Calculated properties

According to RPBE//rev-vdW-DF2, adsorbed H atom on B-precovered Ir(211), B precoverage 3.7 × 10¹⁴ cm⁻² (A = 1.09 nm²) (remark: the same calculation in rev-vdW-DF2 missed its lab check on clean surfaces) has a formation energy relative to H2(g) of -0.58 eV and an adsorption energy difference from the bare surface (positive if weaker) of 0.06 eV.